Computed values

amorphous As20Ag18S62 was studied in r²SCAN with HSE06's shift (remark: a learned potential made the glass), where its n at 1550 nm equals 2.724.
Within r²SCAN with HSE06's shift, amorphous Sb5Te56S39 (remark: a learned potential made the glass) is found to have a n at 1550 nm of 4.164.
Within r²SCAN with HSE06's shift, germanium-tellurium-sulfur glass (50 at.% Ge, 23 at.% Te and 27 at.% S) (remark: a learned potential made the glass) is found to have a n at 1550 nm of 3.925.
tin-germanium-antimony-sulfur glass (15 at.% Sn, 40 at.% Ge, 15 at.% Sb and 30 at.% S) was studied in r²SCAN with HSE06's shift (remark: a learned potential made the glass), where its n at 1550 nm equals 4.629.
gallium-germanium-silicon-selenium glass (11 at.% Ga, 25 at.% Ge, 20 at.% Si and 44 at.% Se) was studied in r²SCAN with HSE06's shift (remark: a learned potential made the glass), where its n at 1550 nm equals 3.116.
amorphous Ge30Te37S33 was studied in r²SCAN with HSE06's shift (remark: a learned potential made the glass), where its n at 1550 nm equals 3.269.
phosphorus-selenium-sulfur glass (15 at.% P, 62 at.% Se and 23 at.% S) was studied in r²SCAN with HSE06's shift (remark: a learned potential made the glass), where its n at 1550 nm equals 2.489.
amorphous Ge18Te50S32 was studied in r²SCAN with HSE06's shift (remark: a learned potential made the glass), where its n at 1550 nm equals 3.428.
germanium-silicon-tellurium-sulfur glass (5 at.% Ge, 14 at.% Si, 45 at.% Te and 36 at.% S) was studied in r²SCAN with HSE06's shift (remark: a learned potential made the glass), where its n at 1550 nm equals 2.973.
AgGe2Te2Se5 glass was studied in r²SCAN with HSE06's shift (remark: a learned potential made the glass), where its n at 1550 nm equals 3.350.
germanium-antimony-selenium glass (24 at.% Ge, 46 at.% Sb and 30 at.% Se) was studied in r²SCAN with HSE06's shift (remark: a learned potential made the glass), where its n at 1550 nm equals 4.756.
Within r²SCAN with HSE06's shift, amorphous Si21Se52Te27 (remark: a learned potential made the glass) is found to have a n at 1550 nm of 2.748.
germanium-antimony-tellurium-selenium glass (24 at.% Ge, 20 at.% Sb, 30 at.% Te and 26 at.% Se) was studied in r²SCAN with HSE06's shift (remark: a learned potential made the glass), where its n at 1550 nm equals 3.968.
amorphous Sb26Ge20Se54 was studied in r²SCAN with HSE06's shift (remark: a learned potential made the glass), where its n at 1550 nm equals 3.435.
Within r²SCAN with HSE06's shift, AsSbSe3 glass (remark: a learned potential made the glass) is found to have a n at 1550 nm of 2.952.
amorphous Ge20In20Sb15Se45 was studied in r²SCAN with HSE06's shift (remark: a learned potential made the glass), where its n at 1550 nm equals 4.086.
silicon-phosphorus-tellurium-sulfur glass (23 at.% Si, 7 at.% P, 50 at.% Te and 20 at.% S) was studied in r²SCAN with HSE06's shift (remark: a learned potential made the glass), where its n at 1550 nm equals 3.133.
phosphorus-tellurium-selenium glass (5 at.% P, 10 at.% Te and 85 at.% Se) was studied in r²SCAN with HSE06's shift (remark: a learned potential made the glass), where its n at 1550 nm equals 2.817.
silicon-selenium glass (37 at.% Si and 63 at.% Se) was studied in r²SCAN with HSE06's shift (remark: a learned potential made the glass), where its n at 1550 nm equals 2.210.
gallium-selenium glass (9 at.% Ga and 91 at.% Se) was studied in r²SCAN with HSE06's shift (remark: a learned potential made the glass), where its n at 1550 nm equals 2.642.
antimony-selenium glass (35 at.% Sb and 65 at.% Se) was studied in r²SCAN with HSE06's shift (remark: a learned potential made the glass), where its n at 1550 nm equals 3.274.
Within r²SCAN with HSE06's shift, arsenic-antimony-tellurium glass (50 at.% As, 13 at.% Sb and 37 at.% Te) (remark: a learned potential made the glass) is found to have a n at 1550 nm of 4.654.
Within r²SCAN with HSE06's shift, silicon-antimony-tellurium-sulfur glass (7 at.% Si, 52 at.% Sb, 25 at.% Te and 16 at.% S) (remark: a learned potential made the glass) is found to have a n at 1550 nm of 4.699.
Within r²SCAN with HSE06's shift, germanium-selenium glass (15 at.% Ge and 85 at.% Se) (remark: a learned potential made the glass) is found to have a n at 1550 nm of 2.572.
antimony-selenium-sulfur glass (40 at.% Sb, 55 at.% Se and 5 at.% S) was studied in r²SCAN with HSE06's shift (remark: a learned potential made the glass), where its n at 1550 nm equals 3.252.
Within r²SCAN with HSE06's shift, arsenic-tellurium glass (12 at.% As and 88 at.% Te) (remark: a learned potential made the glass) is found to have a n at 1550 nm of 4.944.
Within r²SCAN with HSE06's shift, phosphorus-selenium glass (8 at.% P and 92 at.% Se) (remark: a learned potential made the glass) is found to have a n at 1550 nm of 2.651.
amorphous Sb35As20Ge10Se35 was studied in r²SCAN with HSE06's shift (remark: a learned potential made the glass), where its n at 1550 nm equals 4.137.
Within r²SCAN with HSE06's shift, germanium-antimony-tellurium-selenium glass (21 at.% Ge, 13 at.% Sb, 26 at.% Te and 40 at.% Se) (remark: a learned potential made the glass) is found to have a n at 1550 nm of 3.162.
Within r²SCAN with HSE06's shift, amorphous Ge19Te81 (remark: a learned potential made the glass) is found to have a n at 1550 nm of 4.640.
Within r²SCAN with HSE06's shift, silicon-antimony-sulfur glass (13 at.% Si, 56 at.% Sb and 31 at.% S) (remark: a learned potential made the glass) is found to have a n at 1550 nm of 4.433.
amorphous Sb25Ge10Se55S10 was studied in r²SCAN with HSE06's shift (remark: a learned potential made the glass), where its n at 1550 nm equals 2.910.